ordered Ge1.5Si1.5N4 in C2, No. 5, -1% biaxial strain in the (010) plane by DFT (PBEsol) → energy relative to the unstrained cell 1.988 meV/atom, mean in-plane stress, positive in tension -2.977 GPa
InS, free-standing 2D crystal, +4.5% uniaxial strain along a shortest lattice vector by WC → energy relative to the unstrained cell 10.39 meV/atom, uniaxial stress, positive in tension 2.203 N/m
ordered Sn0.25Ge0.25Si0.5O2 in Pm, No. 6, -0.75% biaxial strain in the (001) plane by rigid-ion Morse (force field) → energy relative to the unstrained cell 1.488 meV/atom, mean in-plane stress, positive in tension -3.395 GPa
Ga2AsSb in Pmc21, -2% uniaxial strain along [100] by DFT (PBE) → energy relative to the unstrained cell 3.105 meV/atom, uniaxial stress, positive in tension -1.820 GPa
ordered Ga0.75Al0.25P in P3m1, No. 156, -1% uniaxial strain along [0001] by MACE-MPA-0 (machine-learned potential) → energy relative to the unstrained cell 1.120 meV/atom, uniaxial stress, positive in tension -1.711 GPa
ordered Ta0.5Nb0.5Ru in P4/mmm, No. 123, -1.6% biaxial strain in the (001) plane by DFT (PBEsol) (remark: doubtful) → energy relative to the unstrained cell 7.669 meV/atom
CdMgSSe in P3m1, +1% biaxial strain in the (11-20) plane by MACE-MPA-0 (machine-learned potential) → energy relative to the unstrained cell 1.138 meV/atom, mean in-plane stress, positive in tension 0.691 GPa
PtCu4 in Immm, No. 71, +2.4% biaxial strain in the (001) plane by EAM (force field) (remark: doubtful: it relaxed to a cell whose proportions differ from the given one's by over 8%) → energy relative to the unstrained cell 9.631 meV/atom, mean in-plane stress, positive in tension 5.075 GPa
ScBN2 in Cm, No. 8, +1% biaxial strain in the (001) plane by CHGNet 0.3.0 (machine-learned potential) → energy relative to the unstrained cell 1.842 meV/atom, mean in-plane stress, positive in tension 2.846 GPa
SnO, sheet, -1% biaxial strain in its plane by PET-OMAD-S (machine-learned potential) (remark: doubtful: it relaxed to a cell whose proportions differ from the given one's by over 8%) → energy relative to the unstrained cell 0.866 meV/atom, mean in-plane stress, positive in tension -0.437 N/m
La3Sn4 in Cmcm, No. 63, -0.75% uniaxial strain along [010] by MACE-MPA-0 (machine-learned potential) → energy relative to the unstrained cell 0.394 meV/atom, uniaxial stress, positive in tension -0.549 GPa
Bi3SbTe6 in Pm, No. 6, +2.4% uniaxial strain along [100] by r2SCAN+D3(BJ) → energy relative to the unstrained cell 3.137 meV/atom, uniaxial stress, positive in tension 1.226 GPa